{"formula": "Hf5Zr2N2", "sg": "C2/m", "xc": "DFT (r2SCAN)", "net moment [μB/atom]": 0.00}
{"formula": "cubic Ti2FePd", "sg": "No. 225", "xc": "DFT (r2SCAN)", "net moment [μB/atom]": 0.03}
{"formula": "LaGa2", "sg": "P6/mmm", "xc": "DFT (r2SCAN)", "net moment [μB/atom]": 0.00}
{"formula": "trigonal Ac6GeTe5", "sg": "No. 164", "xc": "rev-vdW-DF2", "net moment [μB/atom]": 0.00}
{"formula": "Ti8TaSi15O47N", "sg": "P1", "xc": "r2SCANh", "net moment [μB/atom]": 0.00}
{"formula": "cubic Li2PtSn", "sg": "No. 216", "xc": "DFT (r2SCAN)", "net moment [μB/atom]": 0.00}
{"formula": "Sr4Zn3Si20", "sg": "Pm-3n", "xc": "DFT (r2SCAN)", "net moment [μB/atom]": 0.00}
{"formula": "RuIrF6", "sg": "R-3", "xc": "DFT (r2SCAN)", "remark": "the magnetic order is undecided", "net moment [μB/atom]": 0.12}
{"formula": "monoclinic Zr2Pd2CuAu3", "sg": "No. 11", "xc": "DFT (r2SCAN)", "net moment [μB/atom]": 0.00}
{"formula": "Gd8O11(O2)", "sg": "P2/m", "xc": "r2SCAN+rVV10", "remark": "the magnetic order is undecided", "net moment [μB/atom]": 0.00}
{"formula": "rhombohedral Y2Te3", "sg": "No. 166", "xc": "r2SCAN+rVV10", "net moment [μB/atom]": 0.00}
{"formula": "orthorhombic Mn2FeGa2Al", "sg": "No. 65", "xc": "DFT (r2SCAN)", "net moment [μB/atom]": 0.00}
{"formula": "Sn2Ta2O7", "sg": "P41212", "xc": "DFT (r2SCAN)", "net moment [μB/atom]": 0.00}
{"formula": "orthorhombic NaSrCaSiO4F", "sg": "No. 69", "xc": "DFT (r2SCAN)", "net moment [μB/atom]": 0.00}
{"formula": "orthorhombic LuY2CuO6", "sg": "No. 67", "xc": "DFT (r2SCAN)", "net moment [μB/atom]": 0.00}
{"formula": "cubic Mg6B14O25(PO4)Cl", "sg": "No. 196", "xc": "DFT (r2SCAN)", "net moment [μB/atom]": 0.00}
{"formula": "orthorhombic BaUO4", "sg": "No. 57", "xc": "r2SCAN+rVV10", "net moment [μB/atom]": 0.00}
{"formula": "ZnSnP2", "sg": "R3m", "xc": "r2SCAN+rVV10", "net moment [μB/atom]": 0.00}
{"formula": "monoclinic Sc8Si4S5", "sg": "No. 12", "xc": "DFT (r2SCAN)", "net moment [μB/atom]": 0.00}
{"formula": "orthorhombic ThMnSi", "sg": "No. 62", "xc": "DFT (r2SCAN)", "net moment [μB/atom]": 0.00}
{"formula": "orthorhombic LuAsO3", "sg": "No. 62", "xc": "hybrid DFT (HSE06)", "net moment [μB/atom]": 0.00}
{"formula": "orthorhombic Zr15Ni16Sn14Sb2", "sg": "No. 42", "xc": "DFT (r2SCAN)", "net moment [μB/atom]": 0.00}
{"formula": "orthorhombic FeVW6Se16", "sg": "No. 38", "xc": "DFT (r2SCAN)", "remark": "the magnetic order is undecided", "net moment [μB/atom]": 0.04}
{"formula": "monoclinic Y4ThN5", "sg": "No. 12", "xc": "DFT (r2SCAN)", "net moment [μB/atom]": 0.00}